First-principles data

We ran r2SCAN on ordered Ge0.5Sn0.5S0.25Te0.625Se0.125 (P2/m, monoclinic) (-1.5% equibiaxial strain in (001)) and found that its a-axis length is 7.193 Å, its lattice constant b is 4.163 Å, its unit-cell parameter c is 14.27 Å, its density is 6.095 g/cm3, its nearest-neighbor distance averaged over all atoms is 2.911 Å and its minimum distance from S to its nearest neighbors is 2.763 Å.
We ran HSE06 on La2O6ScY (P2_1/c, monoclinic) (+0.8% equibiaxial strain in (001)) and found that its a-axis length is 5.803 Å, its lattice constant b is 5.991 Å, its unit-cell parameter c is 10.07 Å, its density is 5.881 g/cm3, its nearest-neighbor distance averaged over all atoms is 2.190 Å and its minimum distance from Y to its nearest neighbors is 2.242 Å.
When AlFeSn (I4mm, tetragonal) (+0.75% equibiaxial strain in (001)) is calculated with PBEsol, the a-axis length is 3.301 Å, the unit-cell parameter c is 8.434 Å, the density is 7.282 g/cm3, the nearest-neighbor distance averaged over all atoms is 2.617 Å, the minimum distance from Fe to its nearest neighbors is 2.615 Å and the longest Fe bond length in the first coordination shell is 3.301 Å.
When MoWCoNi2Si4 (P1) is calculated with r2SCAN, the a-axis length is 3.684 Å, the lattice constant b is 5.582 Å, the unit-cell parameter c is 6.938 Å, the density is 7.549 g/cm3 and the nearest-neighbor distance averaged over all atoms is 2.331 Å.